| Formula | Space group | Case | Method | Remark | Result | experiment |
|---|---|---|---|---|---|---|
| TiO2 | P3221 | (10-11) surface, 3.9 Å film | DFT (PBEsol) | - | ⟨dNN⟩ 1.864 Å; distance between the top and bottom atomic planes of the slab 2.001 Å; shortest nearest-neighbor distance 1.860 Å | - |
| TiS3 | P21/m | sheet, 1 layer | PBE+D3(BJ) | - | electron affinity (EA) 5.1 eV | - |
| NaInRe₂O₈ | I4̄ | N_O center (site 2 of 2), 1 in 16 | DFT (PBEsol) | - | substitutional energy 3.3 eV | - |
| GeSiN₂O | Cm | Ga_Si center, 1 in 6 | DFT (PBE) | - | substitutional energy 4.0 eV | - |
| Ga₃Al₂AsSb₄ | Imm2 | - | PBE0@PBE | - | calculated E_gap 1.5 eV | - |
| 3R-AgInO₂(112̄0) | - | 8.2 Å film | LAK | doubtful: it includes the strain energy of another functional's geometry | E_surf 1.1 J m-2 | - |
| AuCu3-type LaPb₃ | - | - | RPBE | doubtful: it includes the strain energy of another functional's geometry | formation enthalpy -0.4 eV atom⁻¹ | formation enthalpy -206 kJ/mol (AuCu3 type, 298 K, calorimetry) |
| Ba₂ZrPbO₆ | P4/mmm | - | DFT (PBEsol) | - | mean atomic volume 15 Å³/atom | - |
| Ta2PdS6 | C2/m | sheet, 1 layer | DFT (PBE) | - | vacuum work function 5.6 eV | - |
| RhGe(100) | Pnma | 11.3 Å film | optB88-vdW | - | calculated E_gap 0.0 eV | bulk RhGe (B31 (MnP type), Pnma): band gap 0 eV (a metal, no gap) |
| GaS | R3̄m | freestanding sheet, 1 layer | DFT-LDA | - | electron affinity (EA) 4.0 eV | - |
| Si₆CGe₅ | Cm | Sn_Si center (site 3 of 6), 1 in 18 | r2SCAN meta-GGA | doubtful: it includes the strain energy of another functional's geometry | substitutional energy 0.6 eV | - |